When Lu$_2$SiO$_5$ (lutetium monosilicate) [C2/c] is calculated with HSE06, the calculated least direct gap is 6.16 eV, the density is 6.98 g/cm³ and the energy above competing phases is 15 meV/atom. As measured, Lu2SiO5 (monoclinic C2/c) has an optical gap of 6.26 eV (single crystal, 298 K, Ce-doped, unoriented plate, linear extrapolation of absorption edge, optical transmission).